Simulation summary

LDA run on cubic SnPtCuSc (space group F-43m, No. 216) finished: density of states within about 0.2 eV of the Fermi energy = 0.352 states/eV per atom, average Fermi velocity = 5.043 10⁵ m/s